DFT results

SG4 predicts that aluminium niobate (AlNbO4) (space group No. 65) has a mean electronic relative permittivity of 5.174 and a long-wavelength refractive index (mean over directions) of 2.275. r2SCAN+D3(BJ) gives Sc2Si4O11 (space group No. 2) a density of 2.588 g/cm³, a mean distance to the nearest neighbour of 1.663 Å, a lattice constant a of 5.286 Å, a lattice constant b of 5.289 Å, a lattice constant c of 9.842 Å and a mean distance from the Sc site to its 5 nearest neighbours of 2.004 Å. r2SCAN-L gives Pt2AuCu (space group No. 123) a density of states within about 0.2 eV of the Fermi level of 0.886 states/eV per atom and a mean Fermi velocity of 3.852 10⁵ m/s. SevenNet-0 (machine-learned potential) gives K2VMnF6 (space group No. 225) a bulk modulus of 56 GPa. rVV10 predicts that GaGeSe (space group No. 166) has a volume of 25.4 Å³/atom. rVV10 predicts that 2H-tungsten telluride has a volume of 26.6 Å³/atom. r2SCAN meta-GGA predicts that BeCd2S2Se (space group I-4m2) has an elastic constant C13 of 57.83 GPa, an elastic constant C33 of 100.6 GPa, an elastic constant C44 of 21.93 GPa, a Poisson's ratio (Hill average) of 0.355, a longitudinal speed of sound in a polycrystal of 4.518 km/s and a transverse speed of sound in a polycrystal of 2.144 km/s. SevenNet-l3i5+D3(BJ) (machine-learned potential) gives BaGeAs2O8 (space group No. 12) a lowest optical phonon at the zone centre (negative if imaginary) of 61.52 cm⁻¹. HSE06 hybrid DFT gives MgCdHg3O5 (space group No. 1) (remark: doubtful: it includes the strain energy of another functional's geometry) an energy of mixing from MgCd4O5 and MgHg4O5 in the I-4 structure of 1.604 meV/atom. r2SCAN meta-GGA gives SrPdSb (space group No. 187) a density of states within about 0.2 eV of the Fermi level of 0.504 states/eV per atom and a mean Fermi velocity of 6.092 10⁵ m/s. CAM-B3LYP+SOC predicts that CsAgPo (space group No. 129) (biaxial ε∥ = +1%, (001) plane) has a theoretical band gap of 2.39 eV. r2SCAN+D3(BJ) gives 1T-vanadium disulfide (uniaxially strained by +1.2% along [11-20]) a lowest optical phonon at the zone centre (negative if imaginary) of 118.0 cm⁻¹. DFT (PBEsol) predicts that Sc2SiTe (space group R3m) has an elastic constant C13 of 60.33 GPa, an elastic constant C33 of 106.6 GPa, an elastic constant C44 of 51.58 GPa, a Drude plasma energy (mean over directions) of 2.698 eV, a Drude plasma energy (in the basal plane) of 2.498 eV and a Drude plasma energy (along c) of 3.059 eV. r2SCAN meta-GGA predicts that HgZn7S6Te2 (space group No. 156) (biaxial ε∥ = +3%, (0001) plane) (remark: without LO-TO splitting) has a highest zone-center phonon frequency of 328 cm-1. PET-OMat-S (machine-learned potential) gives Cd3Hg3Se5Te (space group No. 156) (biaxial ε∥ = -0.5%, (10-10) plane) a volume of 31.2 Å³/atom. DFT (PBEsol) gives Mg3ZnSe3Te (space group Cm) (remark: doubtful) a hole mass (harmonic mean over directions) of 0.428 m_e. r2SCAN+rVV10 gives CrSbF6 (space group No. 148) (+4.5% shear, axes [1-100] and [0001]) a largest spin moment on one atom of 2.563 μB. DFT-LDA gives B2S3 (space group Cmc21) (-0.5% uniaxial strain along [100]) an energy relative to the unstrained cell of 0.213 meV/atom and a uniaxial stress, positive in tension of -0.907 GPa. DFT (PBEsol) predicts that Ti3Ni3GeSi2 (space group P-62m) (on the lattice of Ti3Pd3GeSi2) (remark: doubtful) has a resistivity from phonons at 300 K (in the basal plane) of 261.0 μΩ cm, a resistivity from phonons at 300 K (along c) of 121.9 μΩ cm, an electron-phonon coupling constant λ of 0.510 and an electrons' mean free path at 300 K of 1.732 nm. DFT-LDA predicts that wurtzite zinc(II) oxide (biaxial ε∥ = +2.4%, (10-10) plane) has an energy relative to the unstrained cell of 7.174 meV/atom and a mean in-plane stress, positive in tension of 4.806 GPa. r2SCAN meta-GGA predicts that RbY2InS4 (space group P-6m2) (-1% biaxial strain in the (11-20) plane) has a theoretical smallest direct gap of 2.542 eV. r2SCAN meta-GGA gives Sn7Se5Te2 (space group No. 166) (+2.25% shear, axes [11-20] and [0001]) a lowest optical phonon at the zone centre (negative if imaginary) of -58.64 cm⁻¹. optB86b-vdW gives WMoN2 (space group Amm2) a theoretical band gap of 0.00 eV. PET-MAD-S 1.6 (machine-learned potential) gives In3AlP2As2 (space group No. 25) a volume of 25.6 Å³/atom. r2SCAN+rVV10 gives CdPbSeTe (space group No. 156) a volume of 33.5 Å³/atom. HSE06 hybrid DFT predicts that In5GaAl2O12 (space group P1) has a mean distance from Ga to its 6 nearest neighbours of 2.052 Å. DD-r2SCANH gives KCaAt3 (space group P63/mmc) a theoretical smallest direct gap of 4.339 eV. DFT (PBEsol) predicts that HgBe3S3Se (space group No. 160) (remark: doubtful) has a mean electronic relative permittivity of 6.608 and a long-wavelength refractive index (mean over directions) of 2.571. DFT (PBEsol) predicts that Sr2K2NiO2Se2 (space group I4/mmm) has a bulk modulus of 55 GPa. TPSS predicts that MgAgCu2 (space group I4/mmm) has a formation energy of -0.02 eV/atom. MS-B86bl gives Mo2CuAl (space group No. 139) (lattice parameters set to V2CuAl values) a density of states within about 0.2 eV of the Fermi level of 0.475 states/eV per atom and a mean Fermi velocity of 5.813 10⁵ m/s. DFT (PBEsol) gives La4Cd3Ga (space group No. 166) a lowest optical phonon at the zone centre (negative if imaginary) of 47.48 cm⁻¹.